With optB88-vdW//rev-vdW-DF2, we obtain for the reaction Ru(PhEt)* + O* → Ru(cyclo[C(CHCH3)CHCHCHCHCH])* + OH* on Ru(10-11) (PhEt: ethylbenzene) (remark: this method puts whole depositions too far uphill) a reaction energy (each species adsorbed separately) of -0.07 eV.